Simulation summary

Measurements on AgGaS2 (I-42d) find a band gap of 2.73 eV. We ran HSE06 on chalcopyrite silver thiogallate in I-42d, #122 and found that its calculated band gap is 2.29 eV.
When hafnium dichloride (HfCl2) in Pnma, #62 is calculated with HSE06, the calculated band gap is 1.32 eV.
When FeHfCl6 in P-31c, #163 is calculated with r2SCAN+rVV10, the calculated band gap is 1.18 eV.
When BaTiF5 in Imma, #74 is calculated with r2SCAN+U, the calculated band gap is 1.96 eV.
We ran HSE06 on cesium cadmium nitrite (CsCd(NO2)3) in R3, #146 and found that its calculated band gap is 4.31 eV.
We ran r2SCAN+U on MgFeCl4 in Fdd2 and found that its calculated band gap is 3.26 eV.
When tetragonal sodium thioantimonate is calculated with r2SCANh, the calculated band gap is 3.15 eV.
We ran r2SCAN on VMo2C2 in Cmc2_1, #36 and found that its calculated band gap is 0.00 eV.